Calculated properties

Task: estimate the r2SCAN result for Hf2ZrTiO8 in Cm (-3% biaxial strain in the (010) plane, other dimensions held).
Answer: average electron effective mass 0.96 mₑ

Task: estimate the PBE result for cubic Dy$_{3}$Ni$_{6}$Ga$_{2}$ in Im-3m, no. 229.
Answer: atomic volume 15.9 Å³ per atom

Q: What does PBE give for a 2D sheet of AsBrCd2 (in-plane uniaxial ε = +2.4%, ⊥ shortest lattice translation)?
A: The E$_{vac}$ − E$_{F}$ is 4.53 eV.

Q: What does PBEsol give for cubic Eu$_{3}$Pt$_{4}$In$_{4}$ in I-43m, no. 217 (same cell size and shape as Eu$_{3}$Ni$_{4}$In$_{4}$)?
A: The average nearest-neighbour interatomic distance is 2.610 Å and the average Pt-site bond length (7 nearest neighbors) is 2.623 Å.

Q: What does PBEsol give for KLaSiS4 in P21/m?
A: The atomic volume is 25.1 Å³ per atom.

Q: What does RPBE give for tetragonal Nb$_{2}$O$_{5}$ in I4/mmm, no. 139?
A: The calculated E$_{g}$^dir is 0.936 eV.
Experimentally, Nb2O5 (orthorhombic, Pbam) has a band gap of 3.5 eV.

Task: estimate the PBE result for CoIr2NiSi4 in Pm (at 8 GPa).
Answer: density of states within about 0.2 eV of the Fermi energy 0.314 states/eV per atom

Q: What does vdW-DF-C09 give for orthorhombic HfVTi$_{2}$O$_{8}$ in Cmmm, no. 65 (uniaxial strain ∥ [100]: -0.8%)?
A: The largest single-site spin moment (m$_{max}$) is 0.828 μB.

Task: estimate the PBE result for orthorhombic InAlPSb in Pmm2, no. 25 (remark: doubtful: it includes the strain energy of another functional's geometry).
Answer: formation energy 0.16 eV/atom

Q: What does PET-OMAD-S+D3(BJ) (machine-learned potential) give for In4SeS3 in P3m1 (remark: without LO-TO splitting)?
A: The top zone-centre optical mode is 295 1/cm.

Task: estimate the PBE result for orthorhombic HfTiGe$_{2}$ in Amm2, no. 38.
Answer: formation energy -0.45 eV/atom

Task: estimate the PBE result for hexagonal SrHgPbSe$_{3}$ in P-6, no. 174 (same cell size and shape as CaHgPbSe$_{3}$).
Answer: average nearest-neighbour interatomic distance 2.855 Å and average Sr-site bond length (6 nearest neighbors) 3.094 Å